First-principles data

Nb$_{7}$Pt$_{6}$ (R-3m)
functional: SevenNet-0 (machine-learned potential)
formation enthalpy: -0.4 eV per atom

Cu$_{3}$SbP$_{2}$Cl$_{2}$ (Fmm2)
functional: GGA-PBE
formation enthalpy: -0.1 eV per atom

CoNiSi$_{2}$ (P2$_{1}$)
functional: PET-OMat-S (machine-learned potential)
formation enthalpy: -0.5 eV per atom

YIn$_{2}$Al$_{2}$N$_{5}$ (Cm)
functional: GGA-PBE
formation enthalpy: -0.7 eV per atom

ordered Ge$_{1.5}$Si$_{1.5}$N$_{4}$ (P-6)
functional: GGA-PBE
formation enthalpy: -0.6 eV per atom

PbGeAs$_{2}$ (R3m)
functional: PBE+D3
remark: doubtful: it includes the strain energy of another functional's geometry
formation enthalpy: 0.1 eV per atom

BN (P6$_{3}$/mmc)
functional: MS2
formation enthalpy: 0.6 eV per atom
measured: BN (hexagonal, P63/mmc): formation enthalpy = -60.2 kcal/mol (298 K, fluorine combustion calorimetry)

AgNiPI (R3m)
functional: GGA-PBE
remark: doubtful: it includes the strain energy of another functional's geometry
formation enthalpy: 0.1 eV per atom

ordered In$_{1.5}$Al$_{1.5}$N$_{2}$P (Cm)
functional: LAK
remark: doubtful: it includes the strain energy of another functional's geometry
formation enthalpy: -0.5 eV per atom

CeNi$_{4}$Sn (Cmmm)
functional: GGA-PBE
formation enthalpy: -0.4 eV per atom

ZnSnN$_{2}$ (P-6m2)
functional: PET-OMAD-S (machine-learned potential)
remark: doubtful: it includes the strain energy of another functional's geometry
formation enthalpy: 0.7 eV per atom

BeLa$_{2}$Sb$_{2}$S (P-6m2)
functional: PET-OMat-S (machine-learned potential)
formation enthalpy: -0.7 eV per atom